Sc₂Se₂Te, Bi_{Te} center in a sheet, 1 out of 7 by vdW-DF-cx (remark: doubtful: it includes the strain energy of another functional's geometry) → substitutional energy 1.92 eV
Al4As3Sb (space group Cm), (010) surface, 8.2 Å film by PBEsol → calculated minimum vertical band gap 1.210 eV